Simulation summary

Crystal, Symmetry, Case, Theory, Remark, Result
trigonal KLiPdCl6, #149, "-2.4% biaxial strain in the (11-20) plane, other dimensions held", DD-RSH-CAM, -, calculated band gap Eg 4.08 eV
rhombohedral Na3Ag3Sb2, #166, -, PBEsol, -, lowest zone-centre optic mode frequency (negative when imaginary) 43.37 1/cm
hexagonal Ti2RuPdGa2, #187, at 12 GPa, HSEsol, -, "near-Fermi-level density of states (DOS, window half-width ≈ 0.2 eV) 0.422 states/eV per atom"
cubic Mg3HgTe4, #215, at 4 GPa, HSE06, without LO-TO splitting, highest-frequency Γ mode without LO–TO splitting 297 1/cm
TiPt2Ga, P63/mmc, -, SevenNet-l3i5 (machine-learned potential), -, volume per atom 16.4 Å3/atom
tetragonal Ca2AgIn, #123, -, PBEsol, -, "C33 59.39 GPa; C44 33.17 GPa; direction-averaged ωp 5.743 eV; intraband plasma energy for polarisation parallel to the basal plane 5.835 eV; ħω_p,c 5.556 eV; orientationally averaged ρλ figure of merit 11.27 10⁻¹⁶ Ω m²"
tetragonal SrCuIn3, #107, -, r2SCAN, -, ρ0λ along c 14.97 10⁻¹⁶ Ω m²
rhombohedral Ca2BiBr, #166, -, MN15, -, calculated smallest direct gap 1.793 eV
CaAuZn3, I4mm, -, r2SCAN+SOC, -, E_form -0.42 eV/atom
TaRu2In, P4/mmm, -, MACE-MPA-0 (machine-learned potential), -, volume per atom 16.4 Å3/atom
monoclinic Sr2SnPbSi, #6, -, PET-MAD-S 1.6 (machine-learned potential), -, lowest zone-centre optic mode frequency (negative when imaginary) 52.08 1/cm
monoclinic YVO4 (yttrium orthovanadate), #13, on the lattice of InVO4, PBEsol, -, mean nearest-neighbor separation 1.807 Å; mean bond length between the Y site and its 6 nearest neighbours 2.277 Å